Task: estimate the OFR2 result for Co2HfSi2 (space group I4/mmm).
Answer: density of states within about 0.2 eV of the Fermi level 0.461 states/eV per atom

Task: estimate the PBEsol+D3(BJ) result for MgZn5S4Se2 (space group P3m1) (+1% biaxial strain in the (0001) plane).
Answer: energy relative to the unstrained cell 1.828 meV/atom and mean in-plane stress, positive in tension 1.385 GPa

Task: estimate the DFT-r2SCAN result for MgHf3N4 (space group Pm-3m).
Answer: bulk modulus 268 GPa

Q: What does MACE-MPA-0 (machine-learned potential) give for MgGeN2 (space group I-42d)?
A: The volume is 12 Å³ per atom.

Q: What does r2SCAN+D3(BJ)-ATM give for Sc2MgO4 (space group R3m) (remark: without LO-TO splitting)?
A: The highest zone-center phonon is 671 cm⁻¹.

Task: estimate the DFT-PBEsol result for TaZr2MoP4 (space group Pmm2) (same cell size and shape as TaNb2MoP4).
Answer: calculated band gap 0.0 eV

Q: What does r2SCAN+D4 give for Li4AuBr5 (space group R3m)?
A: The volume is 26 Å³ per atom.

Q: What does DFT-HSE06 give for Cd2Zn2STe3 (space group Pmm2)?
A: The calculated smallest direct gap is 1.585 eV.

Task: estimate the WC result for BaHSBr (space group P63mc).
Answer: formation energy -1.6 eV per atom

Q: What does DFT-PBEsol give for Al2Sc3N5 (space group C2/m)?
A: The volume is 10 Å³ per atom.

Q: What does DFT-PBEsol give for Nb4Mo (space group I4/m)?
A: The resistivity times mean free path, ρλ (in the basal plane) is 5.698 10⁻¹⁶ Ω m², the resistivity times mean free path, ρλ (along c) is 4.492 10⁻¹⁶ Ω m², the Poisson's ratio (Hill average) is 0.403, the longitudinal speed of sound in a polycrystal is 5.269 km/s, the transverse speed of sound in a polycrystal is 2.124 km/s and the elastic Debye temperature is 278.4 K.

Task: estimate the PET-OMAD-S (machine-learned potential) result for MgCu2GeTeSe3 (space group Cm).
Answer: formation energy -0.4 eV per atom

Task: estimate the mBEEF result for MoVFeAl (space group P4mm) (on the lattice of MoMnFeAl).
Answer: magnetic moment 0.7 μB per atom

Q: What does r2SCAN+D3(BJ)-ATM give for K2CdSnO4 (space group I-4)?
A: The lowest optical phonon at the zone centre (negative if imaginary) is 92.14 cm⁻¹, the mean electronic relative permittivity is 3.285, the long-wavelength refractive index (mean over directions) is 1.813 and the birefringence (extraordinary less ordinary index) is -0.031.

Task: estimate the MACE-MPA-0 (machine-learned potential) result for BaSbP (space group Cmmm) (pressurized to 4.5 GPa).
Answer: volume 28 Å³ per atom

Task: estimate the DFT-r2SCAN result for GeHfO3 (space group R3m).
Answer: density 7.138 g/cm³, mean distance to the nearest neighbour 1.983 Å, lattice constant a 5.762 Å, lattice constant c 7.259 Å and mean distance from the Ge site to its 3 nearest neighbours 1.977 Å

Task: estimate the DFT (LDA) result for ZnAsP (space group C2).
Answer: calculated band gap 0.4 eV

Q: What does DFT-r2SCAN give for SrRuCoAs2 (space group I-4m2)?
A: The phonon-limited resistivity at 300 K is 40 μΩ cm.

Task: estimate the DFT-PBEsol result for CsK4CuO2Se (space group P4/mmm) (ε_[001] = +0.75%, uniaxial) (remark: without LO-TO splitting).
Answer: highest zone-center phonon 624 cm⁻¹

Task: estimate the MACE-MPA-0 (machine-learned potential) result for Sc2TiC2 (space group C2/c).
Answer: volume 14 Å³ per atom

Task: estimate the DFT-HSE06 result for Cd3Al2Te6 (space group R3) (same cell size and shape as Zn3Al2Te6).
Answer: calculated band gap 2.3 eV

Task: estimate the DFT-HSE06 result for AgAu2TeSe3I (space group Cm) (same cell size and shape as AgAu2TeSe3Br) (remark: doubtful: it relaxed to a cell whose proportions differ from the given one's by over 8%).
Answer: calculated smallest direct gap 1.747 eV

Q: What does PET-OMat-S (machine-learned potential) give for CsIrSe2 (space group R3m)?
A: The bulk modulus is 54 GPa.

Q: What does vdW-DF-cx give for TiRuAl2 (space group F-43m)?
A: The volume is 14 Å³ per atom.